DFT results

Compound, Case, Theory, Remark, Difference in gas-referenced transition-state energy between the covered and clean surfaces (covered − clean) [eV]
elementary step HCOOH* → CHOH* + O* on Cl-covered Mo(110) with 8.9 preadsorbed Cl atoms per nm², A = 1.12 nm², r²SCAN+rVV10//rev-vdW-DF2, "the same calculation in rev-vdW-DF2 missed its lab check on clean surfaces' barriers; the layer rearranges into a higher form than its reference, and a lower one may exist; it binds differently on the clean surface", 1.53
reaction H2* → 2 H* on Ru(0001) precovered with 1.3 chd per nm², "1.59 nm² cell, chd: 1,3-cyclohexadiene", optB88-vdW//rev-vdW-DF2, the same calculation in rev-vdW-DF2 missed its lab check on clean surfaces' barriers; the search may have missed a lower arrangement of the layer; the clean surface's cell may differ in width, 0.02